DFT results

Q: What does r²SCAN+rVV10 give for NbMo3 in Fm-3m?
A: The plasma frequency along the a axis is 7.61 eV, the plasma frequency along the b axis is 7.61 eV, the Drude plasma frequency for E ∥ c is 7.61 eV and the free-carrier plasma frequency along the direction where it is highest is 7.61 eV.

Q: What does r²SCAN+U give for Na₄CuO₃ in No. 9?
A: The calculated Kane parameter E_p for the transition across the lowest direct bandgap is 0.09 eV, the calculated offset of the absorption edge above E_g is 0.07 eV, the Δn at 589 nm is 0.565 and the refractive index at 589 nm is 2.12.